{"formula": "HfSnO4(021) surface", "sg": "P2/c, No. 13", "xc": "r2SCAN", "surface energy γ [J/m^2]": 1.6}
{"formula": "Cs5SiBiAs2(100) surface", "sg": "Pnma, No. 62", "xc": "r2SCAN", "surface energy γ [J/m^2]": 0.2}
{"formula": "Nd3ON2", "sg": "P-3m1", "case": "(01-12) surface", "xc": "r2SCAN", "surface energy γ [J/m^2]": 1.1}
{"formula": "MgCdSn2P4", "sg": "I-4", "case": "(102) surface", "xc": "r2SCAN+rVV10", "surface energy γ [J/m^2]": 0.9}